Calculated properties

We ran GGA-PBE on InGa₃SbAs₃ (Amm2) and found that its atomic volume is 26.9 Å³/atom.